DFT results

At the DFT-r2SCAN level, Y2NiMnO6 (P21/c) shows a volume of 10.8 Å³/atom.

At the r2SCAN+rVV10 level, Sb$_2$C$_6$AsF$_9$ (Pm) shows a bulk modulus of 49 GPa.